Calculated properties

Formula  Symmetry  Case  Theory  Formation energy E_f [eV]
α-MnF4  -  neutral Mn vacancy, Mn-rich  r2SCAN+U  13.1
monoclinic Ag2In2GeS6  Cc, #9  neutral Ag vacancy, site 4a at 0 0.09 0, Ag-rich  DFT (r2SCAN)  1.3
tetragonal calcium rhodium silicide (CaRh2Si2)  I4/mmm, #139  neutral Ca vacancy, Ca-rich  DFT (r2SCAN)  3.6
Sr3Al4O9  P-1  neutral Al vacancy, site 2i at 0.43 0.81 0.92, Al-rich  DFT (r2SCAN)  11.4
langasite-type La3Ga5SnO14  -  neutral Sn vacancy, Sn-rich  DFT (r2SCAN)  10.2
monoclinic lutetium tungsten oxide (Lu2WO6)  P2/c, #13  neutral O vacancy, site 4g at 0.35 0.03 0.07, O-rich  DFT (r2SCAN)  5.6
alpha-P3N5  C2/c, #15  neutral P vacancy, site 8f at 0.13 0.2 0.06, P-rich  DFT (r2SCAN)  7.1
palmierite-type Ba3Nb2O8  R-3m, #166  neutral O vacancy, site 6c at 0 0 0.32, O-rich  DFT (r2SCAN)  5.8